NiPd5 [Cmmm], (001)-oriented surface by r²SCAN -> surface energy 1.78 J/m2
beta-vanadia [P21/m], (10-1)-oriented surface by r2SCAN+U+rVV10 -> surface energy 0.43 J/m2
NiCuGe [P63/mmc], (11-20)-oriented surface, no spin by r²SCAN -> surface energy 1.05 J/m2
L10 PtZn, (102)-oriented surface by r²SCAN -> surface energy 1.68 J/m2
Zn12AuHf11O36 [P1], (111)-oriented surface by r²SCAN -> surface energy 1.29 J/m2
LiSr10Au3O15 [Cm], (11-1)-oriented surface by r2SCAN+rVV10 -> surface energy 0.88 J/m2
Li2Ca6NiCu3As6 [P-62m], (10-11)-oriented surface, no spin by r2SCAN+rVV10 -> surface energy 1.07 J/m2
MgPd4 [P213], (111)-oriented surface by r²SCAN -> surface energy 1.48 J/m2
ordered Cd0.5Zn0.5S [R32], (01-12)-oriented surface by r2SCAN+rVV10 -> surface energy 0.36 J/m2
ScWC2 [P63/mmc], (10-13)-oriented surface by r²SCAN -> surface energy 2.26 J/m2
Ti2RuIr2GeSi [I212121], (013)-oriented surface by r²SCAN -> surface energy 2.28 J/m2
Cu3AuH [Pm-3m], (111)-oriented surface by r²SCAN -> surface energy 0.65 J/m2